formula, space group, method, result
TaV3O10, P4/n, r²SCAN+rVV10, bulk modulus B 50 GPa
Mg₄Zr₇N₁₁ (magnesium zirconium nitride), C2/m, r²SCAN+rVV10, energy width ΔE of the transparent range above the lowest plasmon resonance 0.74 eV; bandwidth of hyperbolic dispersion 0.41 eV; C*_ab 14; CIE L* 45; redness (a*) 6; b* (yellowness/blueness) -13